DFT results

* one antimony atom adsorbed on the bare (0001) face of β-phase Si3N4: r²SCAN+rVV10 (remark: the surface is metastable, as it has a lower form) shortest interatomic distance to N at the equilibrium adsorption site (lowest in energy) 2.10 Å, height above the topmost atom of the clean surface at the most stable adsorption site 1.03 Å, q_Bader at the most stable adsorption site 0.90 e, abs(ms) of the adatom from Hirshfeld partitioning, lowest-energy adsorption site 0.04 Bohr magnetons